Computed values

r²SCAN+D3(BJ) predicts that C11H15CuCl2N2O2 (P1) (4 GPa) has a lowest zone-center optical phonon frequency (negative if imaginary) of 60.80 1/cm.

DFT (PBEsol) gives the Rh-Ag compound Rh7Ag (Fm-3m) a lowest zone-center optical phonon frequency (negative if imaginary) of 96.93 1/cm.

MACE-MPA-0 (machine-learned potential) gives La2PdZnO6 (lanthanum palladium zinc oxide) (R-3) a lowest zone-center optical phonon frequency (negative if imaginary) of 28.46 1/cm.

DFT (PBEsol) gives LiNdSe2 (lithium neodymium selenide) (R-3m) a lowest zone-center optical phonon frequency (negative if imaginary) of 124.1 1/cm.

PET-MAD-S 1.6 (machine-learned potential) gives Tl5HF4 (C2/m) a lowest zone-center optical phonon frequency (negative if imaginary) of -64.01 1/cm.

SevenNet-0 (machine-learned potential) predicts that AlSc7N8 (aluminum scandium nitride) (R-3m) has a lowest zone-center optical phonon frequency (negative if imaginary) of 72.19 1/cm.

PET-OMAD-S (machine-learned potential) predicts that Ta2NbAl5 (I4/mmm) has a lowest zone-center optical phonon frequency (negative if imaginary) of 107.2 1/cm.

r2SCAN meta-GGA gives the Rh-Ni-Al compound RhNiAl (P3m1) (remark: doubtful) a lowest zone-center optical phonon frequency (negative if imaginary) of 74.67 1/cm.

MACE-MPA-0 (machine-learned potential) gives La2NiCuGe2 (lanthanum nickel copper germanide) (P-6m2) a lowest zone-center optical phonon frequency (negative if imaginary) of 65.68 1/cm.

HSE06 hybrid DFT predicts that the Mg-Pt-Ag compound Mg6Pt2Ag (P-3m1) has a lowest zone-center optical phonon frequency (negative if imaginary) of 37.20 1/cm.

PET-OMat-S (machine-learned potential) gives PdCuAu6 (I4/mmm) a lowest zone-center optical phonon frequency (negative if imaginary) of 56.98 1/cm.

PET-OMat-S+D3(BJ) (machine-learned potential) predicts that Y3Sc2Ga2N7 (yttrium scandium gallium nitride) (I4/mmm) has a lowest zone-center optical phonon frequency (negative if imaginary) of -214.0 1/cm.